| crystal | symmetry | case | theory | remark | result |
|---|---|---|---|---|---|
| zinc-blende ZnSe | No. 216 | indium-on-zinc substitution, 1 out of 16 | LDA | - | maximum spin magnetic moment on a single atom 0.297 μ_B |
| SbVC2 | No. 160 | 2D sheet, 1L | PBE+D3(BJ) | - | cleavage energy 0.44 J/m^2 |
| Nb2CN(100) slab | No. 44 | 6.0-Å-thick slab | r2SCAN | - | surface energy σ 2.84 J/m^2 |
| ZrN | No. 194 | - | PBE | doubtful | mean Fermi velocity ⟨vF⟩ 4.795 10⁵ m/s |